With r2SCAN+rVV10, we obtain for orthorhombic RbSrCl3 (space group #62) a hole effective mass along b of 8.9 m₀, a hole effective mass along [001] of 20 m₀ and a hole effective mass along the a axis of 20 m₀.

Calculations on PbMg3Cl8 (space group R-3m) with r2SCAN+rVV10 yield a hole effective mass in the ab plane of 1.2 m₀ and a hole effective mass along [001] of 7.6 m₀.